First-principles data

crystal, system, functional, remark, initial-state Zn 1s binding-energy shift (relative to its element's mean in the defect-free film) [eV], initial-state Zn 1s binding-energy shift (relative to the same atom without the defect) [eV]
amorphous InGaZnO4 generated with a cooling rate of 270 K/ps, "Zn atom (bonded to 4 O; 2.52 Å from the defect) at interstitial H (charge -1; as H on metal; nearest metals Ga at 1.6 Å, Zn at 2.5 Å, Zn at 2.8 Å, Ga at 3.1 Å and Ga at 3.2 Å)", DFT-r2SCAN, "not checked against measurements; a learned potential made the glass; usually not the lowest form at this charge; without the cell's charged background, about 0.2 eV higher per unit of positive charge; with the core hole its sign may differ", 0.02, -0.01